| Formula | Theory | Remark | Activation energy Ea (reference: reactants adsorbed separately) [eV] |
|---|---|---|---|
| step NH3* + O* -> NH2* + OH* over Sc/Si-terminated ScSi(010), axes c < a < b | rev-vdW-DF2 | this method missed its lab check; a lower minimum lies just before the saddle | 0.38 |